At the r²SCAN level, PaP3 (C2/m, no. 12) shows a net magnetic moment μ of 0.0 μB per atom. At the PBEsol level, Ba3Ir4Pb4 (I-43m, no. 217) shows an atomic volume of 26 Å³/atom.